According to r²SCAN+rVV10, monoclinic GeTaSe$_{4}$ [#4] has a magnetization M of 0.00 μB/atom.